Computed values

1. Br2 I2 Pb1 Rb2 (I4/mmm): r²SCAN shifted to the HSE06 gap + spin-orbit coupling calculated energy difference ΔE (absorption onset minus band gap) 0.00 eV, E_onset (direct absorption, α = 10/μm) 3.02 eV, linear absorption coefficient (direct transitions, 589 nm) 4.3 per μm, theoretical maximum power conversion efficiency of a 0.5 μm thick solar cell from direct absorption 27.2 %
2. Ga4 La2 Mn1 Pt3 (P-4m2): r²SCAN Mn-projected spin moment magnitude from a calculation with spin-orbit coupling 3.87 μB